DFT results

Formula & Theory & Remark & Result \\
\hline
Sn on W's site beside an adatom of H in free-standing monolayer 2H-WSe2 & r2SCAN+rVV10 & the same atoms are lower as another defect; a lower bound, as the guest's own compounds aren't counted; not checked against measurements & W-rich neutral formation energy with α-Sn and H₂ gas as the Sn and H sources 4.47 eV; Se-rich neutral formation energy with α-Sn and H₂ gas as the Sn and H sources 2.85 eV \\
CO-for-Se substitution in a free-standing octahedral (1T) PtSe₂ monolayer & rev-vdW-DF2 & depends on the cell's size; a lower bound, as the guest's own compounds aren't counted; not checked against measurements & neutral formation energy, Pt-rich, with C from graphite and O from O₂ gas -0.20 eV; neutral formation energy, Se-rich, with C from graphite and O from O₂ gas 0.24 eV \\
chlorine adatom defect on an unsupported 2H-WS₂ monolayer with 4% in-plane biaxial tensile strain & r2SCAN+rVV10 & not checked against measurements & neutral-state formation energy with gaseous Cl₂ as the reference phase 0.47 eV \\
Fe adatom on free-standing monolayer 2H-MoSe₂ & r2SCAN+rVV10 & not checked against measurements & neutral-state formation energy with body-centred cubic iron as the reference phase 3.21 eV \\